First-principles data

According to MACE-MPA-0 (machine-learned potential), tetragonal TaNb$_{4}$C$_{4}$ (space group #87) has an elastic stiffness c44 of 118.0 GPa, a ν (Hill average) of 0.274, a polycrystalline longitudinal sound velocity of 7.152 km s⁻¹, a speed of sound (shear waves, polycrystal) of 3.991 km s⁻¹ and a Debye temperature from elastic wave velocities of 571.2 K. According to GGA-PBEsol, orthorhombic SnAg$_{2}$ZnS$_{4}$ (space group #23) has a theoretical minimum direct band gap of 0.882 eV.